We ran PET-OMat-S (machine-learned potential) on V3Cr3Ge2 (space group R32) and found that its shear modulus (Hill average) is 106.9 GPa, its Young's modulus (Hill average) is 272.8 GPa, its elastic constant C11 is 344.7 GPa, its elastic constant C12 is 132.1 GPa, its elastic constant C13 is 130.4 GPa and its elastic constant C33 is 348.3 GPa.